First-principles data

Task: estimate the r2SCAN result for ZnCaSrN2 (I4mm).
Answer: bulk modulus 79 GPa

Task: estimate the PBEsol result for Nb5W3 (Cmmm).
Answer: bulk modulus 230 GPa

Task: estimate the rSCAN result for the (11-20) facet of B2PSb (R3m) (thickness t = 10.4 Å).
Answer: theoretical smallest direct gap 0.830 eV

Q: What does HSE06 give for a Ru-on-In substitution (site 1 of 5) in AlIn5P4Sb2 (P1) (1 out of 20) (remark: doubtful: it includes the strain energy of another functional's geometry)?
A: The substitution energy is 1.18 eV.

Q: What does TASK give for the (001) facet of Mo2Sc2C3 (C2/m) (thickness t = 5.2 Å)?
A: The theoretical band gap is 0.00 eV.

Task: estimate the HISS result for the (100) facet of Bi2CsF7 (Cmmm) (thickness t = 10.9 Å).
Answer: electron affinity 2.35 eV

Task: estimate the HSE06 result for the (100) facet of GaTlSe2 (I4/mcm) (thickness t = 8.0 Å).
Answer: theoretical band gap 1.52 eV
Measurements on bulk GaTlSe2 (monoclinic, C2/c) find a band gap of 1.95 eV (indirect).

Q: What does MACE-MPA-0 (machine-learned potential) give for ZnK4Sb2 (R-3m)?
A: The lowest optical phonon at the zone centre (negative if imaginary) is 27.73 cm⁻¹.